Compound; Symmetry; System; Theory; Remark; Result
CuAu-ordered CuAlS2; -; vacant copper site (Va_Cu), under the most favorable growth conditions for the defect; r2SCAN with HSE06 band edges; -; "formation energy with Fermi level at valence band top (charge 0) 0.62 eV; formation energy with Fermi level at valence band top (charge -1) 0.85 eV"
BaMgO2; Cmcm; interstitial Mg, in the growth that favours it most; r2SCAN with HSE06 band edges; further charges may be stable; "formation energy with Fermi level at valence band top (charge +2) -3.24 eV; formation energy with Fermi level at valence band top (charge +1) 1.06 eV; formation energy with Fermi level at valence band top (charge 0) 5.68 eV"